Formula & Space group & Case & Method & Remark & Result \\
\hline
zincblende AlAs & #216 & vanadium-on-Al substitution, minimum-energy configuration at every charge state & DD-r2SCAN & not checked against measurements & principal value of the isotropic elastic dipole tensor, P, for q = 0 (positive = expansive) 1.3 eV \\
cubic TaC & - & Ru_{Ta} center & r²SCAN & not checked against measurements & one third of the trace of the isotropic elastic dipole tensor, Tr(P)/3 (positive if the defect expands the lattice) -3.1 eV \\
cubic BAs & F-43m & Be on B's site, in its lowest form at each charge & DD-r2SCAN & not checked against measurements & isotropic elastic dipole in charge state -1 with the Fermi level at the VBM (positive for lattice expansion) 4.9 eV \\
3C-GaP & - & Beᵢ center, ground-state configuration along the migration path & r²SCAN & not checked against measurements & isotropic elastic dipole in charge state +2 with the Fermi level at the VBM (positive for lattice expansion) 5.3 eV \\